Calculated properties

PtSnS in Pca2₁, #29, (120) surface, top layer Pt, then Sn₂S₂, from the bulk band edges by HSE06 hybrid DFT => electron affinity (EA) 4.53 eV
MnAlCrO₄ spinel in Imma, #74, (001) surface, top layer half a plane of Mn, then 2 O and 2 Cr, from the bulk band edges by r2SCAN+U => electron affinity (EA) 1.94 eV
BiIn2Te4 in P4/nnc, (101) surface, ending in half a plane of Te over half a plane of In, half a plane of Te and Te, from the bulk band edges by r2SCAN+rVV10 => electron affinity (EA) 4.28 eV
Mg2GeO4 in Fd-3m, (111) surface, ending in half a plane of Mg over 4 O, from the bulk band edges by r2SCAN meta-GGA => electron affinity (EA) 0.80 eV
CaC₂O₄ in Pmna, #53, (100) surface, top layer 2 O, then C, from the bulk band edges by r2SCAN meta-GGA => electron affinity (EA) 3.81 eV
Y₂FeCrO₆ in P2₁/c, #14, (010) surface, top layer 2 O, then Y, from the bulk band edges by HSE06 hybrid DFT => electron affinity (EA) 3.32 eV
BaCuSi4O10 in P4/ncc, (001) surface, ending in half a plane of Ba over CuO4, from the bulk band edges by r2SCAN meta-GGA => electron affinity (EA) 1.69 eV
KLaFe(CN)6 in P-31c, (10-12) surface, ending in N over N (out of C2N), 2 C (out of C2N) and N, from the bulk band edges by HSE06 hybrid DFT => electron affinity (EA) 1.59 eV
ordered AgAlSe₁.₅S₀.₅ in C2, #5, (201̄) surface, top layer Se, then Al, from the bulk band edges by r2SCAN meta-GGA => electron affinity (EA) 4.20 eV
Ru2TiSi in Fm-3m, (111) surface, ending in Ru over Si, from the bulk band edges by r2SCAN meta-GGA => electron affinity (EA) 3.71 eV
LiMnFeF6 in P321, (11-20) surface, ending in half a plane of F over Li2F2, from the bulk band edges by HSE06 hybrid DFT => electron affinity (EA) 5.00 eV
GeSi3 in P-4m2, (001) surface, ending in Si over Si and Si, from the bulk band edges by r2SCAN meta-GGA => electron affinity (EA) 4.43 eV
Ba₃GeO in I4/mcm, #140, (001) surface, top layer half a plane of Ba₂O, then BaGe, from the bulk band edges by r2SCAN+rVV10 => electron affinity (EA) 1.99 eV
RhSiTe in P21/c, (010) surface, ending in Si over Te, from the bulk band edges by HSE06 hybrid DFT => electron affinity (EA) 4.58 eV
Ag₂BeSiTe₄ in I4̄, #82, (110) surface, top layer half a plane of AgBe, then Te, from the bulk band edges by r2SCAN+rVV10 => electron affinity (EA) 4.17 eV
Sr₂Sb₂O₇ weberite, (001) surface, top layer half a plane of O, then half a plane of Sr₂Sb₂, half a plane of O and O, from the bulk band edges by r2SCAN meta-GGA => electron affinity (EA) 4.09 eV
Sc₂Se₃ in C2/m, #12, (010) surface, top layer ScSe₂, then Sc₂Se₂, from the bulk band edges by HSE06 hybrid DFT => electron affinity (EA) 4.17 eV
BaUO₄ in Pbcm, #57, (010) surface, top layer 2 O, then O, from the bulk band edges by HSE06 hybrid DFT => electron affinity (EA) 2.36 eV
CrO₂F₂ in P2₁/c, #14, (100) surface, top layer O, then O and Cr, from the bulk band edges by r2SCAN+rVV10 => electron affinity (EA) 6.28 eV
Zn₂SiO₄-II, (001) surface, top layer 2 O, then half a plane of Zn and Si, from the bulk band edges by HSE06 hybrid DFT => electron affinity (EA) 3.79 eV
ordered Mg₀.₇₅Zn₀.₂₅O in P4̄3m, #215, (110) surface, top layer MgZnO₂, then Mg₂O₂, from the bulk band edges by HSE06 hybrid DFT => electron affinity (EA) 2.66 eV
β-CsSnI₃, (001) surface, top layer half a plane of SnI₂, then CsI, from the bulk band edges by HSE06 hybrid DFT => electron affinity (EA) 3.72 eV
Ba₄PtO₆ in R3̄c, #167, (112̄0) surface, top layer 2 Ba, then 2 O, from the bulk band edges by HSE06 hybrid DFT => electron affinity (EA) 0.05 eV
LaBiO4 in C2/c, (010) surface, ending in 2 O over La, from the bulk band edges by r2SCAN meta-GGA => electron affinity (EA) 5.94 eV